Computed values

Mo8 Ta1 [I4/mmm, no. 139] (shear strain of +2.25% between the [001] and [100] directions) was studied in PBEsol, where its density of states N(E) averaged over approximately EF ± 0.2 eV equals 0.519 states/eV per atom, its ΔE vs. the undeformed cell equals 2.465 meV atom⁻¹ and its shear stress τ equals 2.325 GPa.

Cu1 In1 Pt2 [Fm-3m, no. 225] was studied in BEEF-vdW, where its density of states N(E) averaged over approximately EF ± 0.2 eV equals 0.459 states/eV per atom and its Fermi-surface average of vF equals 7.351 10⁵ m/s.

Heusler Co2FeSn was studied in PBEsol, where its density of states N(E) averaged over approximately EF ± 0.2 eV equals 1.311 states/eV per atom, its Fermi-surface average of vF equals 1.907 10⁵ m/s, its spin polarization ratio near the Fermi energy equals -72.81 % and its highest spin moment of any atom equals 2.914 μ_B.

Lu1 Ni2 Si2 [I4/mmm, no. 139] (+2% uniaxial strain parallel to [100]) was studied in HSE03+SOC, where its density of states N(E) averaged over approximately EF ± 0.2 eV equals 0.419 states/eV per atom, its ΔE vs. the undeformed cell equals 3.217 meV atom⁻¹ and its uniaxial stress σ (positive in tension) equals 3.728 GPa.

Within HSE06, tungsten mononitride [Cm, no. 8] is found to have a density of states N(E) averaged over approximately EF ± 0.2 eV of 0.090 states/eV per atom.

Ag1 Cu1 Ge1 Te4 Zn1 [I-4, no. 82] was studied in r²SCAN+rVV10, where its density of states N(E) averaged over approximately EF ± 0.2 eV equals 0.066 states/eV per atom.

Within LDA, Nb1 Sn1 Zr1 [I4/mmm, no. 139] (+1% isotropic strain within the (110) plane) is found to have a density of states N(E) averaged over approximately EF ± 0.2 eV of 0.563 states/eV per atom, a ΔE vs. the undeformed cell of 4.319 meV atom⁻¹ and a mean in-plane stress (negative in compression) of 3.326 GPa.

Al2 Cu1 Ni4 Zn1 [Cmmm, no. 65] was studied in LDA, where its density of states N(E) averaged over approximately EF ± 0.2 eV equals 0.363 states/eV per atom.

Within PBEsol, Ag1 Ti1 Zr2 [P42/mmc, no. 131] is found to have a density of states N(E) averaged over approximately EF ± 0.2 eV of 1.313 states/eV per atom, a VRH shear modulus G of 46.94 GPa, a Young's modulus (Voigt–Reuss–Hill average) of 124.1 GPa, an elastic stiffness constant C11 of 207.0 GPa, an elastic stiffness constant C12 of 71.35 GPa and an elastic stiffness constant C13 of 67.99 GPa.

Within HSE06, Ni3In2Sb [P6/mmm] is found to have a density of states N(E) averaged over approximately EF ± 0.2 eV of 0.440 states/eV per atom.

Al6 Sc1 Ti1 [P-6m2, no. 187] was studied in MS1, where its density of states N(E) averaged over approximately EF ± 0.2 eV equals 0.369 states/eV per atom.

Mo3Pd [Pm-3n] (on the lattice of Nb3Pd) was studied in PBEsol+SOC, where its density of states N(E) averaged over approximately EF ± 0.2 eV equals 1.222 states/eV per atom.

Ag2 Al1 [Cm, no. 8] was studied in BEEF-vdW, where its density of states N(E) averaged over approximately EF ± 0.2 eV equals 0.305 states/eV per atom.

Within HISS, Nb5Ga [P2/m] is found to have a density of states N(E) averaged over approximately EF ± 0.2 eV of 0.720 states/eV per atom.

Within r²SCAN+SOC, As1 Ga3 P1 Sb1 [P3m1, no. 156] is found to have a density of states N(E) averaged over approximately EF ± 0.2 eV of 0.013 states/eV per atom.

Within PBEsol, Ca1 Nb1 O3 [R3c, no. 161] is found to have a density of states N(E) averaged over approximately EF ± 0.2 eV of 0.325 states/eV per atom, a VRH shear modulus G of 63.98 GPa, a Young's modulus (Voigt–Reuss–Hill average) of 170.1 GPa, an elastic stiffness constant C11 of 298.1 GPa, an elastic stiffness constant C12 of 147.1 GPa and an elastic stiffness constant C13 of 137.3 GPa.